[r²SCAN+U] BiFe2O5 [Pbam]: formation energy = -1.46 eV per atom
[r²SCAN+U] orthorhombic KFeSi₄O₁₀ [P2₁2₁2]: formation energy = -2.78 eV per atom
[DFT (r2SCAN)] L12 PtAu₃ [Pm-3m]: formation energy = 0.03 eV per atom
[DFT (r2SCAN)] orthorhombic CuSbTe [Pnma]: formation energy = -0.08 eV per atom
[HSE06+D3] rhombohedral BiInF₆ [R-3]: formation energy = -2.51 eV per atom
[DFT (r2SCAN)] BaCu3Si [Pmma]: formation energy = -0.14 eV per atom
[DFT (r2SCAN)] hexagonal RbSc₂Hf₄B₁₀O₂ [P-6m2]: formation energy = -1.39 eV per atom
[r²SCAN+rVV10] hexagonal RbTa₇Mo₂N₁₀ [P6₃/mmc]: formation energy = -1.15 eV per atom
[DFT (r2SCAN)] Ba2ZnHfSnO3 [P4/nmm]: formation energy = -2.34 eV per atom
[r²SCAN+U] triclinic Mo₇Si₁₅O₄₁(BO₃)(PO₄) [P1]: formation energy = -2.64 eV per atom
[DFT (r2SCAN)] rhombohedral MgAl₂GeO₆ [R3]: formation energy = -2.80 eV per atom
[r²SCAN+rVV10] Cs2Te2 [Cmce]: formation energy = -1.07 eV per atom
[DFT (r2SCAN)] Y4AlO6(AsO4) [Cc]: formation energy = -3.27 eV per atom
[DFT (r2SCAN)] columbite TiO₂: formation energy = -3.32 eV per atom [measured: TiO2 (phase not stated): formation enthalpy -939.7 kJ/mol (298.15 K)]
[hybrid DFT (HSE06)] tetragonal Si₃C₄ [P4₂/mnm]: formation energy = 0.12 eV per atom
[hybrid DFT (HSE06)] Na2NiGa6Al20O41 [C2/m]: formation energy = -2.78 eV per atom
[DFT (r2SCAN)] orthorhombic ZnIn₂GeN₄ [Pna2₁]: formation energy = -0.18 eV per atom
[r²SCAN+rVV10] tetragonal Cs₂(N₃)I [I4/mmm]: formation energy = -0.77 eV per atom
[DFT (r2SCAN)] triclinic Ca₅V₄O₁₅ [P1]: formation energy = -2.97 eV per atom
[DFT (PBEsol)] monoclinic Y₂GeO₄ [C2/m]: formation energy = -2.94 eV per atom
[DFT (r2SCAN)] trigonal PtCu₈ [P-3m1]: formation energy = -0.08 eV per atom
[DFT (r2SCAN)] Hf2AlN MAX phase [P63/mmc]: formation energy = -1.17 eV per atom
[r²SCAN+rVV10] orthorhombic Ir₂TeS₃ [Pnma]: formation energy = -0.43 eV per atom
[r²SCAN+rVV10] hexagonal Ge [P6₁22]: formation energy = 0.06 eV per atom
[DFT (r2SCAN)] Sc3TaC2NBr [P63mc]: formation energy = -1.28 eV per atom
[DFT (r2SCAN)] tetragonal In₄Se₅S [I-4m2]: formation energy = -0.69 eV per atom
[r²SCAN+rVV10] rhombohedral La₆WO₁₂ [R-3]: formation energy = -3.56 eV per atom [measured: La6WO12 (phase not stated): formation enthalpy -6412 kJ/mol]
[r²SCAN+rVV10] orthorhombic Al₈O₇Cl₈ [Pmm2]: formation energy = -2.50 eV per atom
[r²SCAN+rVV10] monoclinic LiAgF₄ [C2/c]: formation energy = -1.93 eV per atom
[hybrid DFT (HSE06)] rhombohedral NdZnAsO [R-3m]: formation energy = -1.91 eV per atom
[hybrid DFT (HSE06)] RbHgF3 [Pnma]: formation energy = -2.06 eV per atom
[DFT (r2SCAN)] trigonal Ir₈O [P-3m1]: formation energy = 0.21 eV per atom